Task: estimate the DFT-PBEsol result for HfTiZr2O8 (P-42m) (remark: doubtful: the cell and its end members may not have kept one structure).
Answer: mixing energy relative to HfZrO₄ and TiZrO₄ in the Pban structure -8.701 meV/atom